DFT results

perovskite BaTiO₃/CaTiO₃ (111) superlattice, 3/1 periodicity in cation planes, stress-free cell, space group P1, pseudocubic frame with a ≤ b ≤ c
functional: PBEsol on r2SCAN+rVV10 geometries
remark: not checked against measurements
mean Z*aa(Ba): 2.74 e
average Z*bb(Ba): 2.74 e
mean Z*cc(Ba): 2.85 e
mean Z*aa(Ca): 2.54 e
average Z*bb(Ca): 2.56 e
mean Z*cc(Ca): 2.61 e